DFT results

At the HSE06-D3//r2SCAN+rVV10 level, HfCp(NMe2)3 adsorbed on bare monoclinic HfO2(-111) (associative (non-dissociative) adsorption at 0.76 nm⁻²) (remark: not checked against measurements) shows an energy of adsorption, negative when adsorption is favorable of -3.21 eV.

At the ωB97M-V//r2SCAN+rVV10 level, HF adsorbate on a bare diamond(100) slab, symmetric (2×1) dimer reconstruction (associative (non-dissociative) adsorption at 0.99 nm⁻²) (remark: the same calculation in r2SCAN+rVV10 missed its lab check) shows an energy of adsorption, negative when adsorption is favorable of -0.18 eV.

According to rev-vdW-DF2//r2SCAN+rVV10, MoF6 on the Ge(100)-(2×1):Cl surface, one Cl on every dimer atom (associative (non-dissociative) adsorption at 0.78 nm⁻²) (remark: not checked against measurements; the gap nearly closes, so it's sensitive to the cell and method) has an energy of adsorption, negative when adsorption is favorable of -0.20 eV.

According to r2SCAN+rVV10//rev-vdW-DF2, Ru(acac)2(CO)2 adsorbed on Ru(0001) precovered with 5.0 H per nm² (1.59 nm² cell, acac: acetylacetonate) (remark: the same calculation in rev-vdW-DF2 missed its lab check on clean surfaces; the search may have missed a lower arrangement of the layer) has an E_ad (negative = bound) of -3.43 eV and an adsorption energy difference from the bare surface (positive if weaker) of 0.27 eV.

At the rev-vdW-DF2//r2SCAN+rVV10 level, W(NtBu)2(NMe2)2 adsorbed on bare α-Al2O3(0001) (associative (non-dissociative) adsorption at 0.73 nm⁻²) (remark: not checked against measurements) shows an energy of adsorption, negative when adsorption is favorable of -3.45 eV.

At the r2SCAN+rVV10 level, WCp2H2 adsorbed on bare Cu(111) (associative (non-dissociative) adsorption at 1.14 nm⁻²) (remark: this method missed its lab check) shows an energy of adsorption, negative when adsorption is favorable of -1.37 eV.

At the rev-vdW-DF2 level, adsorbed H2 on Mo(110) (remark: this method missed its lab check) shows an E_ad (negative = bound) of -0.40 eV.

According to RPBE-D3//r2SCAN+rVV10, Sn(NMe2)4 adsorbed on β-Si3N4(0001) with 6.0 OH and 6.0 NH per nm² (associative (non-dissociative) adsorption at 0.67 nm⁻²) (remark: not checked against measurements; the surface is metastable, as it has a lower form) has an energy of adsorption, negative when adsorption is favorable of -1.17 eV.